Formula  Space group  Case  Theory  Remark  Result
gaseous Si(iBu)F3  -  name: trifluoro(isobutyl)silane  binary-encounter-Bethe (BEB) theory on G0W0 levels//ωB97X-D3(BJ)  not checked against measurements  total electron ionization cross section at 12 eV 0.0120 Å²; total electron ionization cross section at 15 eV 0.867 Å²; total electron ionization cross section at 20 eV 3.91 Å²; total electron ionization cross section at 30 eV 9.44 Å²; total electron ionization cross section at 50 eV 14.6 Å²; total electron ionization cross section at 70 eV 16.2 Å²
freestanding (111) film of cubic-phase CeO2 (fluorite, space group Fm-3m) with a thickness of 5 cation layers  -  biaxially strained by -2%, no adsorbates  r2SCAN+rVV10  not checked against measurements; the k-mesh can miss a band edge  mean electron affinity χ of the two faces, referenced to the bulk conduction band minimum 4.63 eV
a-In–Ga–Zn–O with cation ratio In:Ga:Zn = 2:3:1  -  O atom (bonded to 2 In and 1 Ga at 1.81 to 2.12 Å), melt-quench model no. 4, without defects  r2SCAN with semicore states  such values missed their lab check; a learned potential made the glass  ¹⁷O quadrupole coupling constant (C_Q) 4.52 MHz
a shorted capacitor of tetragonal (P4mm) BaTiO3 (001) between Pt(001) electrodes  -  17 cation planes thick, ending in TiO2, fcc Pt strained to fit the film, abrupt single-domain model, with Hf in place of all the outermost cations at its top interface, polarized toward the top interface, planes counted from the interface that the polarization points away from  r2SCAN+rVV10  not checked against measurements  out-of-plane polar cation–anion displacement in cation layer 7 0.15 Å; out-of-plane polar cation–anion displacement in cation layer 8 0.13 Å; out-of-plane polar cation–anion displacement in cation layer 9 0.15 Å; out-of-plane polar cation–anion displacement in cation layer 10 0.13 Å; out-of-plane polar cation–anion displacement in cation layer 11 0.15 Å; out-of-plane polar cation–anion displacement in cation layer 12 0.13 Å
substitutional Mn on the Al site at the Σ7(321)[-111] symmetric tilt grain boundary in CsCl-type RuAl  -  solute coverage of 1.0 nm⁻²  r²SCAN  the solute's site lies off the boundary plane  minimum Mn-Ru internuclear distance 2.50 Å; minimum Mn-Al internuclear distance 2.72 Å; Bader-analysis charge state of the manganese solute (negative = electrons gained) 0.65 e; Δδ_n (normal expansion, relative to clean GB) 0.00 Å; m_Mn, magnetic moment of the Mn solute 3.15 μB
polar Pca2_1 ZrO2(001) slab between the (110) faces of two tungsten electrodes shorted together  -  8 cation planes thick, bcc W strained to fit the film, abrupt single-domain model, polarization counted from cubic fluorite, with 1 O removed for each outermost cation at its top interface, polarized away from the top interface  LDA on r2SCAN+rVV10 geometries  not checked against measurements  n-type Schottky barrier shift at the top interface with respect to the stoichiometric case -0.28 eV
In-site-doped InP (F-43m) with 6.1×10²⁰ Hf atoms per cm³ (3.12% of that sublattice)  -  periodic impurity array (q = 0), undoped r2SCAN+rVV10 latt. params., w/o SOC  TASK on r2SCAN geometries  not checked against measurements  ε̄_d(maj) − E_V of the Hf d level in the conduction band, majority spin 2.90 eV; bottom of the majority-spin Hf d level in the conduction band, above the valence band edge 2.73 eV; maximum energy of the majority-spin Hf d-like conduction-band resonance above E_VBM 2.99 eV; occupation of the majority-spin Hf d level in the conduction band 0.0 %; Hf-projected weight of the spin-majority Hf d states in the conduction band 30 %
amorphous In2O3  -  In atom (bonded to 5 O; 3.30 Å from the defect) at interstitial H (charge -1; as H on metal; nearest metals In at 1.9 Å, In at 2.0 Å, In at 2.8 Å, In at 3.0 Å and In at 3.3 Å)  r²SCAN  not checked against measurements; a learned potential made the glass; usually not the lowest form at this charge; without the cell's charged background, about 0.2 eV higher per unit of positive charge; with the core hole its sign may differ  In 1s binding energy shift in the initial-state approximation, relative to the In mean in the pristine film -0.03 eV; In 1s binding energy shift in the initial-state approximation, relative to the same atom without the defect -0.31 eV
hydroxylated bixbyite Y2O3 (111) surface, bridging OH density 3.1 nm⁻², following replacement of 3.1 OH nm⁻² by Br  -  simulation cell with a 1.94 nm² cross-section parallel to the surface  r2SCAN+rVV10  -  VBM of the upper half of the slab vs. vacuum -7.00 eV; local LUMO energy in the slab's upper half (vacuum level as zero) -2.42 eV
clean Mo(110)  -  surface Mo atom (bonded to 10 Mo, and to C of the adsorbate; level with the adsorbate-free surface's top heavy atom; one of 2 alike) beside intact adsorbed SiPh(OMe)3, surface coverage 0.65 nm⁻²  r2SCAN on r2SCAN+rVV10 geometries  -  ground-state QTAIM charge of Mo 0.10 e; Q_Bader of Mo (final state, incl. core-hole charge) -0.35 e; difference between the highest and lowest initial-state Mo 3d5/2 shifts of like atoms 0.19 eV
TiSi2  #63  Ca-for-Ti substitution (CaTi)  optB86b-vdW on r2SCAN geometries  not checked against measurements  Ca impurity formation energy, referenced to bulk Ca and bulk Ti 2.14 eV
the gas-phase reaction AlMeCl2(NMe3) → AlMeCl2 + NMe3  -  -  a collision-limit estimate on CCSD(T)//PBE0-D3(BJ)  not checked against measurements  upper bound on log10(k∞/s⁻¹) at 200 °C 1.7; upper bound on log10(k∞/s⁻¹) at 300 °C 4.7; upper bound on log10(k∞/s⁻¹) at 400 °C 6.8
interstitial H in a-InGaZnO4 cooled at a rate of 270 K ps⁻¹  -  mean over sites, Fermi level at the conduction band minimum, against ½H2  HISS  a learned potential made the glass; not checked against measurements  energy required to form the defect in charge state +1 -0.43 eV
rock salt ZnO with S on 2.08% of the anion sites  -  unstrained Zn48O47S supercell  r2SCAN+rVV10  not checked against measurements  a-axis lattice parameter 4.273 Å
zinc-blende GaP  #216  missing Ga atom next to a S-for-P substitution (VGa–SP), charge 0, spin 1, about C3v symmetry, nucleus: S with 3 Ga at 2.35 Å, part of the defect, 3.81 Å from the atom with the most spin  HSE06  the isotropic part lacks core polarization  smallest-magnitude principal value of the ³³S hyperfine tensor -1.85 MHz; principal component of A(³³S) with the second-largest magnitude -1.85 MHz; ³³S HFC tensor principal component (largest in magnitude) -1.96 MHz
a-In–Ga–Zn–O with cation ratio In:Ga:Zn = 1:3:2  -  O atom (bonded to 1 In and 2 Ga; to 1 In, 1 Ga and 2 Zn without the defect; 1.59 Å from the defect) at an O vacancy (charge +2; the missing O was bonded to 3 Ga; nearest metals Ga at 1.9 Å, Ga at 2.1 Å, Ga at 2.4 Å, Ga at 3.3 Å and Ga at 3.3 Å)  r²SCAN  such values missed their lab check; a learned potential made the glass; includes a lasting rearrangement of the glass  ¹⁷O quadrupole coupling constant (C_Q) 5.95 MHz; EFG asymmetry parameter η 0.26